| compound | symmetry | case | method | result |
|---|---|---|---|---|
| Al2CuIrRu2 | P4/mmm | point defect In_Ru, 1/8 substitution | PBEsol | DOS near E_F (about ±0.4 eV) 0.770 states/eV per atom |
| Al11RhLa | P-1 | point defect Vac_Al× (next to 8 Al and 2 Rh), 26-atom supercell | LAK | DOS near E_F (about ±0.4 eV) 0.365 states/eV per atom |
| Cu2Mg2Ca | Cmc21 | - | HSE06 | calculated VBM–CBM gap 0.00 eV |
| orthorhombic perovskite zinc metagermanate | - | point defect Pt_Ge, 1/8 substitution | PBEsol | calculated maximum gap around the Fermi energy 1.410 eV; calculated E_gap (HOMO-LUMO) 1.410 eV |